First-principles data

With r2SCAN+rVV10, we obtain for In₃Te₂Se₂(101̄) (C2/m) a work function Φ of 4.7 eV. With r2SCAN+rVV10, we obtain for the (100) surface of ScPt2In2 (Pmmn) a work function Φ of 4.3 eV. With DFT-r2SCAN, we obtain for YAgSb₂(103) (P4/nmm) a work function Φ of 4.3 eV. Calculations on the (211) surface of YbNi4P2 (P42/mnm) (no spin) with DFT-r2SCAN yield a work function Φ of 4.1 eV.